Relaxed structures from a DFT study of C on N's site at the perfect basal screw dislocation in AlN (P63mc)

They can include metastable forms and reference structures, such as a clean host or a free molecule. Learned potentials proposed many of the starting structures, and made any amorphous part.

The defect in the dipole's cell (Al288CN287, charge +1), relaxed in r2SCAN:
576
Lattice="16.2484 -14.9327 1.5532 16.1962 14.9327 -1.5536 0 0 12.4276" pbc="T T T"
N 22.738 7.152 -0.634
Al 10.131 7.783 -0.611
Al 22.749 5.247 -0.538
Al 20.944 7.762 -0.469
N 20.943 9.661 -0.453
Al 11.98 10.209 -0.462
N 20.948 4.696 -0.357
Al 11.943 5.293 -0.388
N 11.924 7.204 -0.446
N 17.333 7.181 -0.364
Al 15.54 7.769 -0.362
N 15.535 9.667 -0.367
Al 17.333 10.255 -0.358
N 15.546 4.692 -0.278
Al 17.339 5.285 -0.287
N 17.32 12.151 -0.29
Al 15.53 12.745 -0.272
N 11.928 2.2 -0.162
Al 20.931 2.801 -0.21
N 17.325 2.199 -0.113
Al 15.535 2.794 -0.128
N 15.558 -0.292 0.122
Al 17.343 0.302 0.097
N 20.95 -0.302 0.183
Al 11.957 0.296 0.163
N 3.774 2.201 0.181
Al 29.093 2.84 0.19
N 17.35 -2.78 0.289
Al 15.555 -2.19 0.269
Al 22.717 0.314 0.253
N 11.96 -2.793 0.364
Al 20.945 -2.2 0.378
N 10.198 -0.302 0.356
Al 10.175 -2.188 0.51
C 25.564 1.859 0.5
Al 7.443 2.792 0.514
N 10.161 -5.27 0.638
Al 22.743 -4.684 0.614
N 22.744 -2.782 0.579
N 7.442 4.693 0.576
Al 25.459 5.265 0.648
N 26.378 -5.186 0.909
Al 6.538 -4.671 0.94
Al 26.366 -2.652 0.948
Al 9.225 5.281 0.946
N 9.216 7.196 0.923
Al 23.649 7.764 0.888
N 6.523 -2.772 0.966
N 23.694 4.625 1.005
N 26.28 0.378 1.098
N 20.03 7.181 1.1
Al 12.846 7.762 1.122
N 12.846 9.66 1.104
Al 20.031 10.251 1.117
N 28.175 -2.797 1.17
Al 4.732 -2.198 1.175
N 9.178 2.196 1.234
Al 23.666 2.708 1.158
N 12.85 4.698 1.19
Al 20.032 5.288 1.192
N 14.636 7.18 1.191
Al 18.236 7.77 1.181
N 18.234 9.666 1.187
Al 14.641 10.257 1.189
Al 6.48 0.327 1.304
N 18.24 4.695 1.274
Al 14.646 5.282 1.258
N 14.616 12.156 1.261
Al 18.227 12.74 1.271
N 4.718 -0.3 1.374
N 31.769 -0.291 1.43
Al 28.179 0.437 1.377
N 14.628 2.201 1.441
N 20.011 2.197 1.382
Al 12.841 2.799 1.376
Al 18.225 2.797 1.416
Al 1.116 0.303 1.458
N 14.662 -12.733 1.675
Al 18.243 -12.134 1.698
N 12.872 -0.296 1.732
N 18.249 -0.294 1.676
Al 14.651 0.299 1.657
Al 20.029 0.307 1.687
N 18.256 -10.235 1.842
N 14.657 -2.783 1.838
Al 18.249 -2.192 1.835
N 28.229 2.294 1.767
Al 4.682 2.806 1.776
N 12.884 -10.214 1.924
Al 14.675 -9.634 1.858
Al 20.046 -9.642 1.926
N 14.661 -7.744 1.921
Al 18.25 -7.161 1.931
N 18.252 -5.266 1.921
Al 14.656 -4.678 1.921
N 20.043 -2.787 1.93
Al 12.865 -2.193 1.888
Al 9.221 0.278 1.902
N 6.437 2.182 1.933
N 20.046 -7.748 2.013
Al 12.863 -7.164 1.996
N 12.864 -5.272 2.006
Al 20.044 -4.683 1.99
N 23.702 -0.296 1.968
Al 26.44 2.856 2.013
N 9.236 -2.775 2.109
Al 23.66 -2.174 2.146
Al 6.502 5.266 2.12
N 9.245 -7.771 2.191
Al 23.656 -7.18 2.225
N 23.664 -5.273 2.192
Al 9.248 -4.674 2.206
N 26.397 4.721 2.167
N 7.456 -5.267 2.469
Al 25.437 -4.717 2.493
N 25.453 -2.773 2.514
Al 7.455 -2.185 2.508
N 10.157 4.693 2.545
N 22.735 7.161 2.463
Al 10.136 7.757 2.504
Al 22.74 5.261 2.558
Al 20.94 7.765 2.635
Al 11.937 10.251 2.645
N 3.821 -2.785 2.727
N 7.5 -0.289 2.714
N 20.94 4.699 2.747
Al 11.946 5.284 2.719
N 11.931 7.183 2.662
N 17.332 7.181 2.742
Al 15.54 7.769 2.744
N 15.538 9.666 2.738
N 20.941 9.663 2.653
Al 17.334 10.255 2.748
Al 29.079 -2.168 2.76
Al 25.368 0.399 2.788
N 22.654 2.166 2.786
Al 10.153 2.803 2.774
N 15.544 4.692 2.827
Al 17.336 5.285 2.818
N 17.321 12.151 2.815
Al 15.53 12.742 2.834
N 29.059 -0.273 2.893
N 11.928 2.198 2.944
Al 20.899 2.805 2.905
N 2.022 -0.295 2.985
Al 3.805 0.31 2.975
Al 30.866 0.307 2.999
N 17.322 2.2 2.992
Al 15.533 2.794 2.978
N 17.345 -12.732 3.229
Al 15.563 -12.132 3.249
N 15.557 -0.292 3.229
Al 17.341 0.302 3.204
N 20.926 -0.31 3.295
Al 11.957 0.294 3.269
N 3.775 2.201 3.288
Al 29.106 2.837 3.331
N 15.565 -10.236 3.398
Al 17.357 -9.644 3.404
N 17.35 -2.78 3.396
Al 15.555 -2.19 3.375
Al 22.676 0.313 3.378
N 20.955 -10.228 3.478
Al 11.991 -9.631 3.522
N 17.353 -7.749 3.477
Al 15.56 -7.154 3.475
N 15.558 -5.262 3.475
Al 17.35 -4.675 3.466
N 11.961 -2.794 3.47
Al 20.944 -2.205 3.486
N 10.198 -0.304 3.462
N 25.393 2.24 3.525
N 11.962 -7.741 3.563
Al 20.953 -7.169 3.583
N 20.957 -5.269 3.56
Al 11.959 -4.687 3.569
Al 10.176 -2.19 3.617
Al 7.442 2.788 3.619
Al 10.161 -7.167 3.729
N 10.162 -5.269 3.743
Al 22.742 -4.677 3.723
N 22.745 -2.777 3.686
N 7.44 4.685 3.682
N 22.749 -7.764 3.755
Al 25.447 5.291 3.756
N 26.387 -5.272 4.024
Al 6.537 -4.67 4.046
N 9.213 7.171 4.034
Al 23.643 7.768 3.995
N 6.523 -2.771 4.072
Al 26.397 -2.174 4.12
N 23.66 4.697 4.113
Al 9.224 5.269 4.054
N 26.408 -0.293 4.247
Al 23.652 2.807 4.203
N 20.029 7.186 4.206
Al 12.843 7.766 4.222
N 12.842 9.661 4.2
Al 20.03 10.253 4.223
N 28.177 -2.786 4.276
Al 4.732 -2.198 4.281
N 9.178 2.193 4.34
N 12.851 4.692 4.298
Al 20.028 5.293 4.298
N 14.636 7.18 4.297
Al 18.234 7.771 4.287
N 18.234 9.666 4.293
Al 14.638 10.25 4.292
Al 6.48 0.325 4.412
N 18.236 4.697 4.38
Al 14.644 5.282 4.364
N 14.63 12.146 4.37
Al 18.227 12.739 4.378
N 4.718 -0.301 4.48
N 31.771 -0.295 4.531
Al 28.169 0.313 4.484
N 14.629 2.199 4.548
N 19.995 2.198 4.494
Al 12.841 2.795 4.483
Al 18.215 2.799 4.525
Al 1.118 0.301 4.563
N 14.673 -12.731 4.794
Al 18.244 -12.134 4.806
N 12.872 -0.297 4.838
N 18.241 -0.295 4.786
Al 14.65 0.298 4.764
Al 20.018 0.308 4.799
N 28.148 2.209 4.842
N 18.256 -10.235 4.95
N 14.657 -2.782 4.946
Al 18.246 -2.193 4.942
Al 4.683 2.805 4.883
Al 14.68 -9.632 4.974
Al 20.047 -9.642 5.033
N 14.664 -7.742 5.031
Al 18.251 -7.161 5.039
N 18.252 -5.266 5.028
Al 14.657 -4.676 5.029
N 20.04 -2.788 5.038
Al 12.864 -2.194 4.995
N 23.718 -0.289 5.049
Al 9.221 0.276 5.008
N 6.437 2.179 5.041
N 12.891 -10.213 5.057
N 20.046 -7.749 5.119
Al 12.867 -7.156 5.109
N 12.865 -5.266 5.117
Al 20.044 -4.684 5.097
Al 26.377 2.829 5.062
N 9.236 -2.775 5.216
Al 6.503 5.266 5.223
N 9.241 -7.749 5.302
Al 23.665 -7.176 5.331
N 23.675 -5.27 5.291
Al 9.248 -4.675 5.312
Al 23.67 -2.19 5.251
N 26.382 4.705 5.263
N 7.453 -5.263 5.575
Al 25.466 -4.681 5.558
N 25.458 -2.778 5.62
Al 7.454 -2.186 5.615
N 22.728 7.18 5.577
Al 10.134 7.755 5.6
N 10.159 4.686 5.654
Al 22.726 5.285 5.67
Al 20.935 7.773 5.744
Al 11.938 10.237 5.746
N 3.821 -2.783 5.833
N 7.5 -0.29 5.821
Al 25.44 0.284 5.832
Al 11.946 5.282 5.824
N 11.931 7.18 5.767
N 17.333 7.182 5.849
N 15.538 9.662 5.844
N 20.938 9.669 5.762
Al 29.09 -2.195 5.866
N 22.659 2.18 5.857
Al 10.154 2.798 5.882
N 15.543 4.692 5.934
N 20.933 4.705 5.854
Al 17.335 5.286 5.926
Al 15.54 7.767 5.85
Al 17.334 10.254 5.855
N 17.325 12.149 5.923
Al 15.535 12.738 5.941
N 29.091 -0.299 6.013
Al 20.901 2.809 6.004
N 2.023 -0.296 6.091
Al 3.806 0.309 6.082
Al 30.874 0.299 6.105
N 11.929 2.195 6.052
N 17.318 2.2 6.102
Al 15.53 2.794 6.085
N 17.35 -12.735 6.338
N 15.554 -0.292 6.337
Al 17.336 0.302 6.312
Al 15.57 -12.134 6.36
N 20.941 -0.305 6.395
Al 11.957 0.292 6.376
N 3.777 2.2 6.396
Al 29.067 2.801 6.41
N 15.571 -10.238 6.51
Al 17.36 -9.643 6.513
N 17.347 -2.781 6.503
Al 15.554 -2.19 6.483
Al 22.699 0.326 6.462
N 20.955 -10.229 6.585
Al 11.974 -9.629 6.631
N 17.353 -7.749 6.585
Al 15.56 -7.157 6.586
N 15.557 -5.264 6.585
Al 17.349 -4.676 6.573
N 11.961 -2.791 6.579
Al 20.946 -2.203 6.589
N 10.198 -0.303 6.57
N 25.398 2.184 6.582
N 11.955 -7.74 6.672
Al 20.954 -7.171 6.688
N 20.959 -5.272 6.665
Al 11.959 -4.683 6.678
Al 10.175 -2.19 6.724
Al 7.442 2.788 6.726
Al 10.158 -7.158 6.838
Al 22.749 -4.683 6.819
N 22.741 -2.782 6.786
N 7.439 4.686 6.788
N 22.75 -7.766 6.857
N 10.161 -5.263 6.853
Al 25.446 5.285 6.857
N 26.388 -5.276 7.117
N 9.213 7.169 7.138
Al 23.643 7.773 7.105
Al 6.536 -4.669 7.154
N 6.522 -2.77 7.18
Al 26.398 -2.207 7.218
N 23.662 4.689 7.21
Al 9.224 5.267 7.158
Al 23.66 2.796 7.273
N 20.028 7.187 7.315
Al 12.845 7.76 7.325
N 12.845 9.654 7.307
Al 20.029 10.255 7.332
N 28.184 -2.802 7.39
Al 4.731 -2.198 7.388
N 26.427 -0.323 7.356
N 9.179 2.195 7.45
N 12.852 4.691 7.406
Al 20.026 5.294 7.406
N 14.638 7.178 7.405
Al 18.234 7.771 7.395
N 18.233 9.667 7.402
Al 14.641 10.246 7.397
Al 6.479 0.325 7.52
N 18.236 4.697 7.488
Al 14.646 5.28 7.472
N 14.635 12.141 7.478
Al 18.226 12.739 7.486
N 4.717 -0.3 7.588
N 31.778 -0.298 7.64
Al 28.184 0.285 7.589
N 19.998 2.198 7.597
Al 12.842 2.795 7.591
Al 18.217 2.799 7.631
Al 1.121 0.301 7.67
N 14.629 2.2 7.658
N 14.654 -12.735 7.888
Al 18.247 -12.135 7.913
N 12.871 -0.296 7.948
N 18.244 -0.295 7.889
Al 14.65 0.299 7.873
Al 20.022 0.307 7.898
N 28.15 2.183 7.943
Al 18.246 -2.194 8.047
Al 4.683 2.805 7.991
N 18.258 -10.236 8.058
Al 14.668 -9.645 8.077
Al 20.047 -9.644 8.139
N 14.657 -7.751 8.137
Al 18.25 -7.162 8.146
N 18.251 -5.267 8.134
Al 14.656 -4.677 8.137
N 14.657 -2.782 8.054
N 20.037 -2.79 8.139
Al 12.864 -2.192 8.104
N 23.719 -0.306 8.143
Al 9.221 0.278 8.116
N 6.438 2.181 8.15
Al 26.38 2.801 8.135
N 12.877 -10.241 8.152
N 20.045 -7.75 8.225
Al 12.863 -7.158 8.217
N 12.864 -5.268 8.226
Al 20.043 -4.686 8.199
N 9.236 -2.773 8.325
Al 23.667 -2.204 8.345
Al 6.503 5.266 8.33
N 9.24 -7.753 8.409
Al 23.664 -7.183 8.433
N 23.671 -5.28 8.394
Al 9.248 -4.673 8.422
N 26.379 4.679 8.36
Al 25.462 -4.698 8.642
N 7.454 -5.259 8.685
N 25.452 -2.8 8.721
Al 7.454 -2.186 8.723
N 22.731 7.173 8.684
Al 10.137 7.748 8.698
N 10.157 4.695 8.764
Al 22.73 5.277 8.772
Al 11.943 10.228 8.849
N 3.821 -2.782 8.943
N 7.5 -0.289 8.929
Al 25.442 0.264 8.886
N 22.662 2.166 8.948
Al 11.948 5.281 8.931
N 11.933 7.18 8.873
Al 20.937 7.77 8.852
N 20.939 9.667 8.869
Al 29.097 -2.207 8.971
Al 10.153 2.804 8.991
N 15.545 4.691 9.043
N 20.937 4.701 8.959
Al 17.338 5.285 9.035
N 17.334 7.181 8.958
Al 15.541 7.766 8.958
N 15.539 9.662 8.953
Al 17.334 10.254 8.963
N 17.322 12.15 9.033
Al 15.532 12.739 9.05
N 29.099 -0.313 9.129
Al 20.906 2.806 9.106
N 2.02 -0.295 9.201
Al 3.805 0.309 9.19
Al 30.878 0.295 9.211
N 11.929 2.201 9.16
N 17.324 2.2 9.211
Al 15.534 2.793 9.194
N 17.346 -12.735 9.441
N 15.557 -0.291 9.445
Al 17.342 0.302 9.419
Al 15.563 -12.137 9.456
N 20.934 -0.311 9.495
Al 11.957 0.296 9.485
Al 22.688 0.312 9.545
N 3.774 2.2 9.502
Al 29.08 2.793 9.5
N 15.565 -10.241 9.613
Al 17.356 -9.646 9.619
N 17.349 -2.781 9.611
Al 15.555 -2.189 9.59
N 20.955 -10.229 9.693
Al 11.97 -9.646 9.73
N 17.351 -7.751 9.692
Al 15.556 -7.161 9.691
N 15.558 -5.267 9.691
Al 17.35 -4.677 9.68
N 11.96 -2.793 9.687
Al 20.939 -2.208 9.69
N 10.198 -0.301 9.678
N 25.408 2.154 9.674
N 11.953 -7.753 9.776
Al 20.95 -7.174 9.794
N 20.951 -5.276 9.77
Al 11.957 -4.685 9.786
Al 10.175 -2.187 9.832
Al 7.444 2.793 9.835
Al 10.157 -7.168 9.947
Al 22.738 -4.696 9.914
N 22.729 -2.801 9.878
N 7.442 4.695 9.897
N 22.748 -7.765 9.963
N 10.16 -5.271 9.962
Al 25.45 5.25 9.965
N 26.388 -5.283 10.214
Al 23.648 7.757 10.214
Al 6.537 -4.671 10.263
N 6.522 -2.771 10.289
Al 26.405 -2.237 10.289
N 23.664 4.672 10.311
Al 9.226 5.281 10.27
N 9.216 7.197 10.252
N 26.432 -0.364 10.422
Al 23.665 2.784 10.361
N 20.031 7.183 10.423
Al 12.848 7.756 10.43
N 12.847 9.651 10.413
Al 20.031 10.252 10.44
N 28.184 -2.812 10.5
Al 4.732 -2.198 10.497
N 12.851 4.699 10.516
Al 20.035 5.29 10.516
N 14.638 7.178 10.513
Al 18.237 7.77 10.503
N 18.234 9.666 10.509
Al 14.644 10.25 10.503
Al 6.48 0.327 10.625
N 9.179 2.198 10.557
N 18.243 4.695 10.597
Al 14.647 5.28 10.58
N 14.622 12.148 10.587
Al 18.227 12.74 10.594
N 4.718 -0.3 10.696
Al 28.187 0.278 10.692
N 20.015 2.196 10.707
Al 12.841 2.8 10.7
Al 18.228 2.796 10.74
N 31.767 -0.296 10.756
Al 1.115 0.3 10.781
N 14.629 2.202 10.764
N 14.664 -12.739 10.988
Al 18.243 -12.136 11.019
N 18.251 -0.295 10.998
Al 14.651 0.3 10.979
Al 20.032 0.305 11.008
N 28.204 2.169 11.041
N 12.872 -0.295 11.054
Al 4.681 2.806 11.098
N 18.256 -10.237 11.163
Al 14.665 -9.647 11.182
Al 20.046 -9.644 11.247
N 14.655 -7.753 11.244
N 18.253 -5.266 11.242
Al 14.655 -4.678 11.243
N 14.657 -2.783 11.16
Al 12.864 -2.192 11.21
Al 18.249 -2.193 11.155
N 23.662 -0.345 11.222
Al 9.221 0.28 11.224
Al 26.439 2.713 11.243
N 12.872 -10.248 11.253
N 20.045 -7.75 11.333
Al 12.86 -7.166 11.321
Al 18.25 -7.162 11.252
N 12.863 -5.274 11.332
Al 20.045 -4.684 11.309
N 20.044 -2.786 11.251
N 6.438 2.184 11.255
N 9.236 -2.774 11.431
Al 23.625 -2.23 11.438
Al 6.502 5.267 11.44
N 9.245 -7.779 11.518
Al 23.654 -7.185 11.541
N 23.652 -5.279 11.502
Al 9.247 -4.674 11.528
N 26.365 4.613 11.479
Al 25.434 -4.737 11.715
N 7.455 -5.27 11.792
N 25.43 -2.81 11.791
Al 7.454 -2.184 11.829
Al 25.358 0.182 11.833
N 10.158 4.698 11.869
N 7.5 -0.287 12.035
N 3.821 -2.784 12.05
Al 29.087 -2.186 12.075
N 22.707 2.176 12.077
Al 10.153 2.806 12.097
N 2.021 -0.295 12.308
N 29.058 -0.299 12.263
Al 3.805 0.31 12.297
Al 30.861 0.301 12.326
N 17.345 -12.735 12.549
Al 15.562 -12.138 12.563
N 15.566 -10.242 12.717
Al 17.357 -9.645 12.724
N 20.955 -10.228 12.8
Al 11.959 -9.655 12.833
N 17.352 -7.75 12.798
Al 15.559 -7.158 12.794
N 15.559 -5.265 12.795
Al 17.35 -4.676 12.786
N 11.945 -7.761 12.881
Al 20.95 -7.17 12.903
N 20.957 -5.271 12.881
Al 11.958 -4.684 12.89
Al 10.155 -7.165 13.049
N 22.748 -7.763 13.074
